Computed values

nitrided SiO2 on Si(001), Si atom (bonded to 1 O at 1.64 Å and 3 Si at 2.35 to 2.41 Å; bonded to the added O; 1.3 Å into the Si from the interface) at a Si dangling bond (backed by three Si) with added OH (charge 0; 0.1 Å into the Si from the interface) in a stack
functional: HSE06 ΔSCF
remark: atoms' shifts narrowly missed their lab check; one small model of the interface; the frozen core made Si's shifts 12% too large in test molecules
Si 2p BE shift vs. the same atom without the defect: 0.64 eV

4H-SiC in P63mc, B on Si's site next to C on Si's site, 4H polytype, charge +1, on the Si site with 4 C at 1.88 to 1.89 Å, atom: Si with 4 C at 1.86 to 1.95 Å, 3.1 Å from the defect
functional: PBEsol ΔSCF on r²SCAN geometries
remark: such values missed their lab check; the frozen core may make Si's shifts 10 to 20% too large
Si 2p XPS chemical shift vs. the equivalent site in the defect-free crystal: 0.48 eV
Si 2p core-level binding energy shift relative to the average over Si sites in the perfect crystal: 0.46 eV

4H-SiC(11-20)/SiO2 interface structure, Si atom (bonded to 3 C at 1.87 to 1.93 Å and 1 Si at 2.44 Å; 2.1 Å from the defect's centre; 0.7 Å into the 4H-SiC from the interface) at an O vacancy with added H (charge +1; 0.7 Å into the amorphous SiO2 from the interface) in a stack
functional: r²SCAN ΔSCF on HSE06 geometries
remark: atoms' shifts narrowly missed their lab check; one small model of the interface; the passivant doesn't stay bonded at the defect; the frozen core made Si's shifts 12% too large in test molecules
Si 2p core-level shift relative to the mean binding energy inside defect-free 4H-SiC: 0.65 eV

Si3N4/GaN system (polar GaN orientations), Si atom (bonded to 4 N at 1.66 to 1.76 Å; 3.4 Å from the defect's centre; 3.3 Å into the amorphous Si3N4 from the interface at the N face (000-1) of GaN) at an N vacancy (charge -1; 4.0 Å into the amorphous Si3N4 from the interface at the N face (000-1) of GaN) in a stack
functional: HSE06 ΔSCF
remark: atoms' shifts narrowly missed their lab check; one small model of the interface; a bond of the stack has broken; the frozen core made Si's shifts 12% too large in test molecules
Si 2p CLS vs. mean BE inside defect-free a-Si3N4: -0.99 eV

o-Hf0.5Zr0.5O2(100) on a-SiO2, Si atom (bonded to 3 O at 1.63 to 1.64 Å and 1 Si at 2.33 Å; 1.3 Å from the defect's centre; 5.2 Å into the amorphous SiO2 from the interface) at an O vacancy (charge 0; 5.8 Å into the amorphous SiO2 from the interface) in a stack
functional: r²SCAN ΔSCF on HSE06 geometries
remark: atoms' shifts narrowly missed their lab check; one small model of the interface; the alloy is an ordered stand-in; the frozen core made Si's shifts 12% too large in test molecules
Si 2p BE shift vs. the same atom without the defect: -0.71 eV

Si(001) with an overlayer of Si4O5N2, Si atom (bonded to 2 O at 1.62 to 1.67 Å and 1 N at 1.75 Å; 1.4 Å from the defect's centre; 3.4 Å into the amorphous Si4O5N2 from the interface) at an O vacancy (charge 0; 4.7 Å into the amorphous Si4O5N2 from the interface) in a stack
functional: r²SCAN ΔSCF on HSE06 geometries
remark: atoms' shifts narrowly missed their lab check; one small model of the interface; a final state kept from drawing electrons into an empty level; the frozen core made Si's shifts 12% too large in test molecules; includes this model's interface dipole
Si 2p core-level shift relative to the mean binding energy inside defect-free Si: 2.92 eV

amorphous HfO2 on amorphous SiO2, Si atom (bonded to 4 O at 1.58 to 1.72 Å; 4.2 Å from the defect's centre; 0.9 Å into the amorphous SiO2 from the interface) at interstitial H (charge +1; 0.9 Å into the amorphous SiO2 from the interface) in a stack
functional: PBEsol ΔSCF on HSE06 geometries
remark: atoms' shifts narrowly missed their lab check; one small model of the interface; the frozen core made Si's shifts 12% too large in test molecules
Si 2p CLS vs. mean BE inside defect-free a-SiO2: -0.13 eV
Si 2p ΔBE (initial-state part, ref. mean BE inside a-SiO2 without the defect): 0.26 eV
final-state shift ΔE_FS(Si 2p) vs. the mean line inside a-SiO2 without the defect: -0.39 eV

SiO2-on-Si3N4 structure, Si atom (bonded to 2 O at 1.68 to 1.69 Å, 1 N at 1.71 Å and 1 Si at 2.36 Å; 1.4 Å from the defect's centre; 0.3 Å into the amorphous SiO2 from the interface) at an O vacancy (charge -2; 0.4 Å into the amorphous SiO2 from the interface) in a stack
functional: r²SCAN ΔSCF on HSE06 geometries
remark: atoms' shifts narrowly missed their lab check; one small model of the interface; the carrier is trapped on other atoms nearby; the frozen core made Si's shifts 12% too large in test molecules; includes this model's interface dipole
Si 2p CLS vs. mean BE inside defect-free a-Si3N4: -1.91 eV

HfO2/SiO2 bilayer on (001)-oriented Si0.75Ge0.25 epitaxially strained to the Si lattice, Si atom (bonded to 3 Si at 2.34 to 2.42 Å; 2.3 Å from the defect's centre; 3.1 Å into the Si0.75Ge0.25 from the Si0.75Ge0.25/SiO2 interface at the channel's upper face) at a Si vacancy (charge -1; spin moment 1 μB; 1.7 Å into the Si0.75Ge0.25 from the Si0.75Ge0.25/SiO2 interface at the channel's upper face) in a stack
functional: r²SCAN ΔSCF on HSE06 geometries
remark: atoms' shifts narrowly missed their lab check; one small model of the interface; the alloy is an ordered stand-in; the mean of any spin-split line; atoms move off their sites; includes a move of the unpaired electrons, which photoemission may not show; the frozen core made Si's shifts 12% too large in test molecules
Si 2p BE shift vs. the same atom without the defect: -0.95 eV

SiO2/GaN system (polar GaN orientations), Si atom (bonded to 1 H at 1.48 Å and 3 O at 1.62 to 1.63 Å; 2.6 Å from the defect's centre; 2.3 Å into the amorphous SiO2 from the interface at the Ga face (0001) of GaN) at an O vacancy (charge +2; 2.5 Å into the amorphous SiO2 from the interface at the Ga face (0001) of GaN) in a stack
functional: r²SCAN ΔSCF on HSE06 geometries
remark: atoms' shifts narrowly missed their lab check; one small model of the interface; a bond of the stack has broken; this charge may be bound only by the small cell; the frozen core made Si's shifts 12% too large in test molecules
Si 2p BE shift vs. the same atom without the defect: 0.31 eV